PET-OMat-S (machine-learned potential) gives SrAl2O4 (strontium aluminate) [P21] (-1.5% (010) biaxial strain, out-of-plane dimension fixed) a strain energy Es of 3.874 meV atom⁻¹ and an average of the two in-plane principal stresses (tension taken as positive) of -2.986 GPa.

DFT (PBEsol) gives CrIr3 [P63/mmc] (+2.25% axial strain in the [0001] direction) a strain energy Es of 11.67 meV atom⁻¹ and a uniaxial stress (tension positive) of 12.31 GPa.

DFT (PBEsol) gives In2Ge2O7 (indium germanate) [Fd-3m] (+1.2% axial strain in the [110] direction) a strain energy Es of 0.844 meV atom⁻¹ and a uniaxial stress (tension positive) of 2.401 GPa.

SevenNet-l3i5 (machine-learned potential) predicts that TiTe3 (titanium tritelluride) [P4/mmm] (biaxial ε∥ = -2%, (110) plane) has a strain energy Es of 9.084 meV atom⁻¹ and an average of the two in-plane principal stresses (tension taken as positive) of -2.812 GPa.

PET-OMAD-S (machine-learned potential) predicts that La2CuSn6 [Amm2] (+2% biaxial strain in the (001) plane) has a strain energy Es of 6.616 meV atom⁻¹ and an average of the two in-plane principal stresses (tension taken as positive) of 1.912 GPa.

r2SCAN meta-GGA predicts that Ga3B3As4Sb2 [P3m1] (-3.6% (0001) biaxial strain, out-of-plane dimension fixed) has a strain energy Es of 34.51 meV atom⁻¹ and an average of the two in-plane principal stresses (tension taken as positive) of -7.537 GPa.

rigid-ion Morse (force field) gives TiSi2O6 [C2] ([001]–[010] shear strain: +3.6%) a strain energy Es of 1.673 meV atom⁻¹ and a shear stress of 1.042 GPa.

PET-OMAD-S (machine-learned potential) gives NbGeO4 [Cmmm] (biaxial ε∥ = -1%, (001) plane) a strain energy Es of 2.928 meV atom⁻¹ and an average of the two in-plane principal stresses (tension taken as positive) of -4.516 GPa.

r2SCAN meta-GGA predicts that orthorhombic tantalum(V) nitride ([001]–[010] shear strain: +4.5%) has a strain energy Es of 10.10 meV atom⁻¹ and a shear stress of 5.578 GPa.

MACE-MPA-0 (machine-learned potential) gives CoGaGe [P4/nmm] (+2.4% (001) biaxial strain, out-of-plane dimension fixed) a strain energy Es of 11.81 meV atom⁻¹ and an average of the two in-plane principal stresses (tension taken as positive) of 5.106 GPa.

MEAM (force field) gives PdNi2 [P-3m1] (biaxial ε∥ = +0.75%, (0001) plane) a strain energy Es of 1.507 meV atom⁻¹ and an average of the two in-plane principal stresses (tension taken as positive) of 2.522 GPa.

r2SCAN meta-GGA gives ordered Hg0.375Zn0.625S0.75Se0.25 [P3m1] (+1.6% (0001) biaxial strain, out-of-plane dimension fixed) a strain energy Es of 4.660 meV atom⁻¹ and an average of the two in-plane principal stresses (tension taken as positive) of 2.090 GPa.